Compound  Symmetry  Theory  Result
Sc6Zn5  Immm  r2SCAN meta-GGA  permittivity at 633 nm (ε1) 1.6; permittivity at 633 nm (ε2) 13
MgV2Ru3  P4/mmm  r2SCAN meta-GGA  unscreened plasma energy of free electrons 3.11 eV; least unscreened plasma energy over polarisations 1.70 eV; lowest plasmon 11.69 eV; sunlight absorbed by an opaque piece 37 %; daylight through a 10 nm film 8 %; width of hyperbolic range 0.00 eV
Y2Ni4RhSi3  P-4m2  r2SCAN meta-GGA  reflectance (450 nm) 48 %; reflectance (550 nm) 56 %; reflectance (633 nm) 56 %; reflectance (650 nm) 56 %
CoNi4Rh2Ir  P2/m  r2SCAN meta-GGA  electrons per atom (filled shells, Co 3d) 7.7; band centre from the Fermi level (filled shells, Co 3d) -2.77 eV; electrons per atom (filled shells, Ni 3d) 8.7; band centre from the Fermi level (filled shells, Ni 3d) -2.26 eV; electrons per atom (filled shells, Rh 4d) 8.3; band centre from the Fermi level (filled shells, Rh 4d) -3.18 eV